Computed values

trigonal CaMg2AsP in P3m1, 1:1 superlattice | M11 | calculated energy band gap: 6.22 eV
tetragonal SrGa2Se4 in I422 | PBEsol+SOC (remark: doubtful: it includes the strain energy of another functional's geometry) | E_form: -1.02 eV per atom
triclinic NS2O in P-1, 6 GPa | r2SCAN+D3(BJ) (remark: without LO-TO splitting) | maximum zone-center phonon frequency (no LO-TO splitting): 1191 cm⁻¹
tetragonal CsRbTe in P4/nmm | WC | effective mass of electrons: 0.27 mₑ